{"compound": "monoclinic hafnium oxide", "system": "point defect Re(Hf), charge +2, spin 1/2, about C1 symmetry, nucleus: O with 1 Re at 1.98 Å and 2 Hf at 2.11 to 2.12 Å, 1.98 Å from the atom with the most spin", "method": "r²SCAN on HSE06 geometries", "oxygen-17 quadrupole coupling constant (QCC) [MHz]": -4.57, "spin density integrated over the atom's Voronoi cell [electrons]": 0.024}
{"compound": "α-alumina", "space_group": "No. 167", "system": "C(Al)–Ca(Al) pair, charge -3, spin 1/2, about C1 symmetry, nucleus: O with 1 C at 1.41 Å, 2 Al at 1.85 to 1.92 Å and 1 Ca at 2.12 Å, 1.41 Å from the atom with the most spin", "method": "r²SCAN on HSE06 geometries", "oxygen-17 quadrupole coupling constant (QCC) [MHz]": -7.71, "spin density integrated over the atom's Voronoi cell [electrons]": 0.061}
{"compound": "monoclinic zirconia", "system": "Cl(O)–Sr(Zr) pair, charge -2, spin 1/2, on the O site with 3 Zr at a mean 2.09 Å, about C1 symmetry, nucleus: O with 4 Zr at 2.14 to 2.30 Å, 3.75 Å from the atom with the most spin", "method": "r²SCAN on HSE06 geometries", "oxygen-17 quadrupole coupling constant (QCC) [MHz]": -0.42, "spin density integrated over the atom's Voronoi cell [electrons]": 0.022}
{"compound": "hafnon (hafnium silicate)", "system": "F(O)–Ti(Hf) pair, charge 0, spin 1/2, about Cs symmetry, nucleus: O with 1 Si at 1.62 Å, 1 Ti at 2.01 Å and 1 Hf at 2.21 Å, 2.01 Å from the atom with the most spin", "method": "PBEsol on HSE06 geometries", "remark": "the sign means little, as η is near 1", "oxygen-17 quadrupole coupling constant (QCC) [MHz]": -2.21}